DFT results

Ag-Li compound Ag5Li3 [P4/mmm, no. 123], -1% (110) biaxial strain / DFT (r2SCAN) / average volume per atom 17 A^3/atom
strontium dioxide [Pnma, no. 62], +1.5% (010) biaxial strain / DFT (r2SCAN) / calculated band gap 2.9 eV
C18H12N2S2 [P-1, no. 2], under 4 GPa pressure / r2SCAN+D3(BJ)-ATM / calculated direct gap E_g,dir 0.622 eV
CaHfN2 (calcium hafnium nitride) [P4/nmm, no. 129] / MACE-MPA-0 (machine-learned potential) / average volume per atom 16 A^3/atom
HgZn3S4 (mercury zinc sulfide) [P3m1, no. 156], +2% (0001) biaxial strain / DFT (r2SCAN) / electron band mass 0.16 m0
Ba2GaNbO6 (barium gallium niobium oxide) [Fm-3m, no. 225] / MACE-MPA-0 (machine-learned potential) (remark: without LO-TO splitting) / top zone-centre optical mode 732 cm-1
triiodoborane [P63/m, no. 176], under 8 GPa pressure / DFT (LDA) / C33 86.18 GPa / C44 19.13 GPa / Voigt-Reuss-Hill Poisson ratio ν_VRH 0.278
Hg2MgSSe2 [P3m1, no. 156] / r2SCAN+rVV10 (remark: doubtful: it includes the strain energy of another functional's geometry) / ΔH_f -0.6 eV atom⁻¹
TlYbSe2 [P63/mmc], on the lattice of CsYbSe2 / PBE0 (remark: 4f levels left out) / calculated direct gap E_g,dir 3.458 eV
TlSrO6I [P312, no. 149] / MACE-MPA-0 (machine-learned potential) / K_0 69 GPa
ZrSi4C5 [P3m1, no. 156] / PET-MAD-S 1.6 (machine-learned potential) / ΔH_f -0.2 eV atom⁻¹
CdK2SiSe4 [I-42m, no. 121] / DFT (PBEsol) / calculated direct gap E_g,dir 1.456 eV
Y5N (yttrium nitride) [R-3m, no. 166] / DFT (LDA) / average volume per atom 25 A^3/atom
beta′-RuTa, -0.75% uniaxial deformation along [001] / WC / density of states within about 0.2 eV of the Fermi energy 1.014 states/eV per atom / mean magnitude of the group velocity on the Fermi surface 4.736 10⁵ m/s
Na2CuSbS4 [Amm2] / MACE-MPA-0 (machine-learned potential) (remark: doubtful: it relaxed to a cell whose proportions differ from the given one's by over 8%) / K_0 28 GPa
AgCuAl2Te4 (silver copper aluminum telluride) [I-4, no. 82] / PET-OMat-S (machine-learned potential) / average volume per atom 30 A^3/atom